LaCo3Sn2 (P63/mmc); r2SCAN meta-GGA; La 5d PDOS at EF (states/eV/La atom): 0.82; La 4f PDOS at EF (states/eV/La atom): 0.092; Co 3d PDOS at EF (states/eV/Co atom): 0.94; Sn 5s PDOS at EF (states/eV/Sn atom): 0.024; Sn 5p PDOS at EF (states/eV/Sn atom): 0.27
W2Rh5Pt (Amm2); r2SCAN meta-GGA; W 5d PDOS at EF (states/eV/W atom): 0.46; Rh 4d PDOS at EF (states/eV/Rh atom): 0.89; Pt 5d PDOS at EF (states/eV/Pt atom): 0.59
BaAu4 (C2/m); r2SCAN meta-GGA; Ba 5d PDOS at EF (states/eV/Ba atom): 0.27; Au 5d PDOS at EF (states/eV/Au atom): 0.058
Y6SnS5 (C2/m); r2SCAN meta-GGA; Y 4d PDOS at EF (states/eV/Y atom): 0.57; Sn 5s PDOS at EF (states/eV/Sn atom): 0.003; Sn 5p PDOS at EF (states/eV/Sn atom): 0.21; S 3p PDOS at EF (states/eV/S atom): 0.062